We ran r²SCAN on Ba13Mg2 in P-1 and found that its second-order elastic constant C44 is 6.2 GPa, its second-order elastic constant C55 is 4.9 GPa, its second-order elastic constant C66 is 6.7 GPa, its second-order elastic constant C14 is -0.1 GPa, its second-order elastic constant C15 is -0.7 GPa and its second-order elastic constant C16 is 1.1 GPa.

We ran r²SCAN on ZrAl2Si in I-4m2 and found that its ρλ along the worst axis is 45.8 ×10⁻¹⁶ Ω m².

When CaMn2Sb2 in P-3m1 is calculated with r²SCAN+rVV10, the separation of the two highest valence bands in the VBM spin channel is 0.00 eV.

We ran r²SCAN on BiNb6S8 in P-3 and found that its bismuth 6s density of states at the Fermi energy per eV per bismuth atom is 0.007, its bismuth 6p density of states at the Fermi energy per eV per bismuth atom is 1.52, its niobium 4d density of states at the Fermi energy per eV per niobium atom is 0.40 and its sulfur 3p density of states at the Fermi energy per eV per sulfur atom is 0.073.

We ran r²SCAN+rVV10 on CuSbTe in Pnma and found that its mean atoms-in-molecules (AIM) basin volume for Cu is 17.1 Å^3, its mean atoms-in-molecules (AIM) basin volume for Sb is 31.7 Å^3 and its mean atoms-in-molecules (AIM) basin volume for Te is 35.0 Å^3.

We ran r²SCAN on Ni6ZnSn in P-6m2 and found that its formation energy from the elements is -0.1 eV atom⁻¹.

When K3LuGe2O7 in P63/mmc is calculated with r²SCAN, the Lu-site Vzz is -4.47 ×10²¹ V/m², the η of the EFG at Lu is 0.00, the Lu NQCC (absolute value) is 377 MHz, the highest nuclear quadrupole resonance frequency of lutetium is 80.8 MHz, the Ge-site Vzz is 7.24 ×10²¹ V/m² and the η of the EFG at Ge is 0.00.

We ran r²SCAN on Hf4Ti2Ge3C3 in C2/c and found that its Ti–C nearest-neighbor distance is 2.16 angstrom, its Hf–C nearest-neighbor distance is 2.25 angstrom and its Ti–Ge nearest-neighbor distance is 2.74 angstrom.

We ran r²SCAN+rVV10 on Ca4YTe5 in I4/mmm and found that its average partial charge on calcium by Bader partitioning is 1.45 e, its average partial charge on yttrium by Bader partitioning is 1.71 e and its average partial charge on tellurium by Bader partitioning is -1.51 e.

We ran r²SCAN+rVV10 on Fr3AuPo in P63/m and found that its gold 5d density of states at the Fermi energy per eV per gold atom is 0.008 and its polonium 6p density of states at the Fermi energy per eV per polonium atom is 0.080.

We ran r²SCAN on inverse Heusler Fe2NiGa and found that its incompressibility is 178 GPa.

We ran r²SCAN+rVV10 on Ba2Ca2Sb2F in I4/mmm and found that its reflectance at 450 nm is 31 %, its reflectance at 550 nm is 31 %, its reflectance at 633 nm is 27 % and its reflectance at 650 nm is 27 %.